Calculated properties

Compound & Space group & System & Functional & E_surf [J/m^2] \\
\hline
KTaWO6 & No. 46 & (011) facet & r2SCAN & 0.66 \\